lanthanum-doped Hf0.5Zr0.5O2, monoclinic P21/c polymorph, 12.5% cation-site substitution, 3.12% of O sites vacant as compensation, in-plane lattice fixed to the polar phase's (001) plane at +2% biaxial strain, most stable orientation of this phase, one Hf14Zr14La4O62 special quasirandom structure by r2SCAN+rVV10 → effective CN of O 3.2, mean bond distance of O to its bonded neighbours 2.144 Å
antipolar orthorhombic (Pbca) HfO2 with Gd on 6.25% of the cation sites and Ta on 6.25% of the cation sites, stress-free, one quasi-random Hf28Gd2Ta2O64 cell by r2SCAN+rVV10 → effective CN of O 3.4, mean bond distance of O to its bonded neighbours 2.131 Å